Simulation summary

Within PBEsol ΔSCF on r2SCAN+rVV10 geometries, a surface W atom (bonded to H and 10 W, and to C of the adsorbate; 0.1 Å above the adsorbate-free surface's top heavy atom) beside intact adsorbed SiMe3(NHSiMe3) on bare W(110) slab (coverage 0.88 per nm²) (remark: its lab check passed, but had no case like this; at best metastable, as a reacted form is lower) is found to have a W 4f7/2 core-level binding energy (CLBE, Fermi-level reference, aligned to one measured peak) of 31.25 eV and a W 4f7/2 BE shift from the substrate signal of -0.15 eV.